Computed values

Calculations on Mg3ZnS4 (space group P-43m) with r2SCAN yield a ρ_calc of 2.54 g/cm³, a decomposition energy (negative if stable) of 32 meV/atom and a cohesive energy per atom of 3.76 eV per atom.

In the lab, SbSeI (Pnma) shows a density of 5.88 g/cm³ (298 K, X-ray). Calculations on SbSeI (space group Pnma) with rev-vdW-DF2 yield a ρ_calc of 5.70 g/cm³ and a decomposition energy (negative if stable) of -37 meV/atom.

With r2SCAN, we obtain for Hf2CdC (space group P63/mmc) a ρ_calc of 11.40 g/cm³, a cohesive energy per atom of 5.99 eV per atom and a DOS at EF of 0.381 per eV per atom.

With r2SCAN, we obtain for α-WLa2O6 a ρ_calc of 6.82 g/cm³, a decomposition energy (negative if stable) of 7 meV/atom and a cohesive energy per atom of 6.92 eV per atom.